Crystal & Space group & System & Functional & Remark & ω_max(Γ) [cm⁻¹] \\
\hline
trigonal Mo1 Se1 Te1 & P-3m1, no. 164 & -3.6% (0001) biaxial strain, out-of-plane dimension fixed & PBE+D3(BJ) & without LO-TO splitting & 332 \\